Calculated properties

r²SCAN with HSE06 band edges predicts that Mg at the Al position in Al2AsP (P-4m2, #115) (remark: further charges may be stable) has a transition level ε(-1/0) measured from the VBM of 0.50 eV and a transition level ε(-1/0) measured down from the CBM of 1.42 eV.

DD-RSH-CAM predicts that interstitial H in RuBiSe (P2_1/c, #14) has a transition level ε(0/+1) measured from the VBM of 0.83 eV and a transition level ε(0/+1) measured down from the CBM of 0.00 eV.

DD-RSH-CAM predicts that a S vacancy defect in GaCuTeS (Cc, #9) has a transition level ε(0/+2) measured from the VBM of 0.27 eV, a transition level ε(0/+2) measured down from the CBM of 1.72 eV, a transition level ε(-1/0) measured from the VBM of 1.25 eV, a transition level ε(-1/0) measured down from the CBM of 0.74 eV, a transition level ε(-2/-1) measured from the VBM of 1.31 eV and a transition level ε(-2/-1) measured down from the CBM of 0.68 eV.

HSE06 predicts that a B vacancy defect in barium tetrafluoroborate (C2/m, #12) has a transition level ε(0/+1) measured from the VBM of 2.68 eV, a transition level ε(0/+1) measured down from the CBM of 7.94 eV, a transition level ε(-1/0) measured from the VBM of 3.59 eV, a transition level ε(-1/0) measured down from the CBM of 7.03 eV, a transition level ε(-2/-1) measured from the VBM of 3.99 eV and a transition level ε(-2/-1) measured down from the CBM of 6.63 eV.